First-principles data

With r2SCAN+rVV10, we obtain for the HfC (100) [Fm-3m]/VIr3 (100) [Pm-3m] interface an interface separation energy of 3.98 J/m2, a d_min (film–substrate) of 2.05 Å and a contact potential difference V_CPD of -1.02 eV.
Calculations on the SrZrO3 (001) [Pnma]/BAs (110) [F-43m] interface with r2SCAN+rVV10 yield an interface separation energy of 1.99 J/m2, a d_min (film–substrate) of 1.45 Å and a potential step due to the interface dipole of -2.40 eV.
With r2SCAN+rVV10, we obtain for Fm-3m Pt(111) on I4/mcm Zr2Ni(110) an interface separation energy of 5.91 J/m2, a d_min (film–substrate) of 2.57 Å and a contact potential difference V_CPD of 2.20 eV.
With r2SCAN+rVV10, we obtain for Im-3m Mo(110) on Pm-3m ZrIr3(110) an interface separation energy of 5.71 J/m2, a d_min (film–substrate) of 2.50 Å and a contact potential difference V_CPD of -0.168 eV.
Calculations on the Ti5Si3 (10-10) [P63/mcm]/Au (100) [Fm-3m] interface, fit 4 with r2SCAN+rVV10 yield an interface separation energy of 3.88 J/m2, a d_min (film–substrate) of 2.53 Å and a contact potential difference V_CPD of -1.55 eV.
With r2SCAN+rVV10, we obtain for the ZrGeTe4 (010) [Cmc21]/SrIn2P2 (0001) [P63/mmc] interface an interface separation energy of 0.632 J/m2, a d_min (film–substrate) of 2.79 Å and a potential step due to the interface dipole of 0.330 eV.
Calculations on the W (110) [Im-3m]/FeCo (110) [Pm-3m] interface with r2SCAN+rVV10 yield an interface separation energy of 5.49 J/m2, a d_min (film–substrate) of 2.54 Å and a contact potential difference V_CPD of -0.229 eV.
With r2SCAN+rVV10, we obtain for the CeO2 (110) [Fm-3m]/ZnS (110) [F-43m] interface an interface separation energy of 1.25 J/m2, a d_min (film–substrate) of 1.97 Å and a potential step due to the interface dipole of -2.53 eV.
Calculations on P63/mmc AgCoO2(10-10) on F-43m GaAs(110) with r2SCAN+rVV10 yield an interface separation energy of 0.873 J/m2, a d_min (film–substrate) of 1.95 Å and a potential step due to the interface dipole of 0.117 eV.
With r2SCAN+rVV10, we obtain for the BaO (100) [Fm-3m]/TiO2 (112) [I41/amd] interface an interface separation energy of 0.629 J/m2, a d_min (film–substrate) of 2.79 Å and a potential step due to the interface dipole of -1.91 eV.
With r2SCAN+rVV10, we obtain for the Zn2PN3 (100) [Cmc21]/SnO2 (100) [P42/mnm] interface an interface separation energy of 0.606 J/m2, a d_min (film–substrate) of 2.02 Å and a potential step due to the interface dipole of -0.982 eV.
Calculations on Pm-3m YZn(110) on Fm-3m TiN(100) with r2SCAN+rVV10 yield an interface separation energy of 1.96 J/m2, a d_min (film–substrate) of 2.21 Å and a contact potential difference V_CPD of 0.911 eV.
With r2SCAN+rVV10, we obtain for the TbHg (110) [Pm-3m]/Cr (110) [Im-3m] interface an interface separation energy of 3.11 J/m2, a d_min (film–substrate) of 2.74 Å and a contact potential difference V_CPD of -1.06 eV.
Calculations on the Ta3Al2C (100) [P4132]/RbNdS2 (0001) [R-3m] interface with r2SCAN+rVV10 (remark: this method failed a lab check: work of separation) yield an interface separation energy of 0.554 J/m2.
With r2SCAN+rVV10, we obtain for the Sn (110) [I41/amd]/FeAl6 (100) [Cmcm] interface, fit 2 an interface separation energy of 1.49 J/m2, a d_min (film–substrate) of 2.67 Å and a contact potential difference V_CPD of 0.588 eV.
With r2SCAN+rVV10, we obtain for the Ni2B (101) [I4/mcm]/Si (110) [Fd-3m] interface (remark: this method failed a lab check: work of separation) an interface separation energy of 3.79 J/m2.